Simulation summary

We ran ωB97M-V//ωB97X-D3(BJ) on the gas-phase ion-pair formation e⁻ + SnMe3(O2CH) → SnMe3⁺ + O2CH⁻ + e⁻ (remark: not checked against measurements) and found that its Eth (thermochemical, 0 K) is 7.13 eV.
We ran ωB97M-V//ωB97X-D3(BJ) on the gas-phase ion-pair formation e⁻ + Zr(vinyl)Cl3 → Zr(vinyl)Cl2⁺ + Cl⁻ + e⁻ (remark: not checked against measurements) and found that its Eth (thermochemical, 0 K) is 8.35 eV.
We ran B2GP-PLYP-D3(BJ)//ωB97X-D3(BJ) on the gas-phase dissociative ionization e⁻ + AlCl3(C2H4) → AlCl3 + C2H4⁺ + 2 e⁻ (remark: not checked against measurements) and found that its Eth (thermochemical, 0 K) is 10.82 eV.
We ran ωB97M-V//ωB97X-D3(BJ) on the gas-phase dissociative ionization e⁻ + Ti(C5Me5)(OMe) → Ti(OMe)⁺ + C5Me5 + 2 e⁻ (remark: not checked against measurements) and found that its Eth (thermochemical, 0 K) is 10.36 eV.
When the gas-phase ion-pair formation e⁻ + GeH2(NHMe2) → GeH2⁻ + HNMe2⁺ + e⁻ is calculated with B2GP-PLYP-D3(BJ)//ωB97X-D3(BJ) (remark: not checked against measurements), the Eth (thermochemical, 0 K) is 8.39 eV.
We ran ωB97M-V//ωB97X-D3(BJ) on the dissociative attachment process e + RhH(CO)4 → H + Rh(CO)4⁻ in the gas phase (remark: not checked against measurements; far from the other functionals) and found that its Eth (thermochemical, 0 K) is 0.34 eV.
We ran ωB97M-V//ωB97X-D3(BJ) on the gas-phase dissociative ionization e⁻ + ZrCpBr → ZrCp⁺ + Br + 2 e⁻ (remark: not checked against measurements) and found that its Eth (thermochemical, 0 K) is 10.27 eV.
We ran ωB97M-V//ωB97X-D3(BJ) on the gas-phase dissociative ionization e⁻ + GeMe(NMe2) → Ge(NMe2) + CH3⁺ + 2 e⁻ (remark: not checked against measurements) and found that its Eth (thermochemical, 0 K) is 12.45 eV.